rhombohedral NaTbO₂ (sodium terbium oxide) [R-3m] by HSE06 (remark: 4f levels left out) → calculated min. direct gap 5.82 eV
monoclinic YAM [P2₁/c] by HSE06 → calculated min. direct gap 6.08 eV
orthorhombic thallium calcium chloride [Pnma] by HSE06 → calculated min. direct gap 5.42 eV
orthorhombic AlCuTeS [I2₁2₁2₁] by HSE06 → calculated min. direct gap 1.77 eV, calculated band gap including spin-orbit coupling 1.64 eV